We ran CCSD(T)//PBE0-D3(BJ) on the gas-phase reaction InCl3(thf) → InCl3 + THF (thf: tetrahydrofuran) and found that its enthalpy of bond dissociation at 298 K is 114.2 kJ mol⁻¹.